DFT results

HSE03 gives tetragonal BeMg3S4 (space group I-42m) (constrained to the BeCd3S4 lattice) an electron effective mass of 0.26 m₀.